According to r2SCAN+D3(BJ), 3R-NbS2 (R3m) (+1% biaxial strain in the (0001) plane) has a volume of 20 Å³/atom.